compound	symmetry	system	theory	remark	result
Al2O3	-	Au migration by the interstitial mechanism, corundum, charge +1	DFT (r2SCAN)	this method missed its lab check	migration barrier (in all three dimensions) 1.22 eV
3C-SiC	F-43m	H diffusing interstitially, q=+1	hybrid DFT (HSE06)	-	migration barrier (in all three dimensions) 0.58 eV
Ca2Ni7GaP3	I-4m2	Ca diffusing interstitially, path: the easiest	r²SCAN on a learned potential's paths	-	migration barrier 0.66 eV
tetragonal SrTiO3	I4/mcm	S diffusing interstitially, q=0	DFT (r2SCAN)	-	migration barrier (in all three dimensions) 0.80 eV
AgCuS	Pnma	Ag vacancy diffusion, ion charge: 1, path: the easiest	HSE06 on a learned potential's paths	-	migration barrier 0.11 eV
rhombohedral Sb2Se3	-	Se vacancy diffusion, ion charge: -2, path: the easiest	HSE06 on a learned potential's paths	-	migration barrier 0.26 eV
MgO	-	Li migration by the interstitial mechanism, rock-salt, charge +1	RPA+ on HSE06's orbitals	this method missed its lab check	migration barrier (in all three dimensions) 1.45 eV
orthorhombic Si2N2O	Cmc21	C diffusing interstitially, q=-2	hybrid DFT (HSE06)	-	migration barrier (along [0 0 1]) 2.35 eV
wurtzite GaN	-	In diffusing interstitially, q=+3	DFT (r2SCAN)	In r2SCAN a form with the displaced host atom further from the guest, or the host further rearranged, lies up to 0.3 eV below the lowest compact form; this method missed its lab check	migration barrier (within the (0 0 1) plane) 1.01 eV
Y5InGe2	I4/mcm	Y vacancy diffusion, path: the easiest	r²SCAN on a learned potential's paths	-	migration barrier 0.85 eV
AlAs	-	He migration by the interstitial mechanism, zinc-blende, charge 0	hybrid DFT (HSE06)	-	migration barrier (in all three dimensions) 0.71 eV
β-Ga2O3	-	F diffusing interstitially, q=-1	CCSD(T) embedded in RPA+	this method missed its lab check	migration barrier (along [0 1 0]) 0.59 eV
AgInSe2	R-3m	Ag vacancy diffusion, path: the easiest	r²SCAN on a learned potential's paths	-	migration barrier 0.14 eV
ZnTe	-	Si migration by the interstitial mechanism, zinc-blende, charge 0	hybrid DFT (HSE06)	this method missed its lab check	migration barrier (in all three dimensions) 0.63 eV
Y2O3	Ia-3	Be migration by the interstitial mechanism, bixbyite, charge +2	hybrid DFT (HSE06)	-	migration barrier (in all three dimensions) 2.14 eV
Pb4ZrTi3O12	I4mm	O vacancy diffusion, ion charge: -2, path: the easiest	r²SCAN on a learned potential's paths	-	migration barrier 0.66 eV
monoclinic HfO2	-	Ca diffusing interstitially, q=+2	hybrid DFT (HSE06)	this method missed its lab check	migration barrier (within the (-1 0 2) plane) 2.31 eV
bixbyite In2O3	-	Ni diffusing interstitially, q=+2, unpaired electrons: 2	RPA+ on r²SCAN's orbitals	this method missed its lab check	migration barrier (in all three dimensions) 1.23 eV
ZrO2	P42/nmc	H migration by the interstitial mechanism, tetragonal, charge -1	hybrid DFT (HSE06)	-	migration barrier (in all three dimensions) 1.07 eV
rutile GeO2	P42/mnm	Ga diffusing interstitially, q=+3	hybrid DFT (HSE06)	-	migration barrier (along [0 0 1]) 0.42 eV
zinc blende BAs	-	Br diffusing interstitially, q=-1	hybrid DFT (HSE06)	this method missed its lab check	migration barrier (in all three dimensions) 1.11 eV
SnTe	Pnma	Te vacancy diffusion, ion charge: -2, path: the easiest	HSE06 on a learned potential's paths	-	migration barrier 0.51 eV
HfSiO4	I41/amd	Zn migration by the interstitial mechanism, zircon-type, charge 0	DFT (r2SCAN)	-	migration barrier (along [0 0 1]) 0.48 eV; upper bound on the migration barrier (in all three dimensions) 1.74 eV
rock salt TiC	Fm-3m	Si–vacancy pair moving on the Ti sublattice	DFT (r2SCAN)	The C atoms round a vacancy of Ti can bond to each other in many ways, of which a search meets only some	migration barrier (in all three dimensions) 5.77 eV; top of the highest hop in which the guest moves 5.12 eV
wurtzite AlN	P63mc	Zr diffusing interstitially, q=+4	DFT (r2SCAN)	In r2SCAN a form with the displaced host atom further from the guest, or the host further rearranged, lies up to 0.6 eV below the lowest compact form	migration barrier (within the (0 0 1) plane) 1.83 eV; upper bound on the migration barrier (in all three dimensions) 2.18 eV
ZnO	P63mc	Br migration by the interstitial mechanism, wurtzite, charge +1	DFT (r2SCAN)	In r2SCAN a form with the displaced host atom further from the guest, or the host further rearranged, lies up to 0.2 eV below the lowest compact form	migration barrier (within the (0 0 1) plane) 0.54 eV; upper bound on the migration barrier (in all three dimensions) 0.61 eV
hexagonal BN	P63/mmc	Li diffusing interstitially, q=+1	DFT (r2SCAN)	-	migration barrier (within the (0 0 1) plane) 0.48 eV
zinc blende ZnSe	-	Pt diffusing interstitially, q=0	CCSD(T) embedded in RPA+	this method missed its lab check	migration barrier (in all three dimensions) 0.71 eV
bixbyite Sc2O3	Ia-3	Sn diffusing interstitially, q=+4	DFT (r2SCAN)	-	migration barrier (in all three dimensions) 2.57 eV
zinc blende ZnS	F-43m	B diffusing interstitially, q=+3	DFT (r2SCAN)	-	migration barrier (in all three dimensions) 1.17 eV
diamond-cubic C	-	B diffusing interstitially, q=-1, unpaired electrons: 2	RPA+ on r²SCAN's orbitals	The program warned of lost_moment	migration barrier (in all three dimensions) 4.05 eV
ZnPtRh2O6	Cmmm	Zn vacancy diffusion, path: the easiest	r²SCAN on a learned potential's paths	-	migration barrier 0.74 eV